Calculated properties

| formula | symmetry | functional | remark | highest zone-center phonon frequency [cm-1] |
|---|---|---|---|---|
| GaIn2Sb3 | Imm2 | PET-MAD-S 1.6 (machine-learned potential) | without LO-TO splitting | 203 |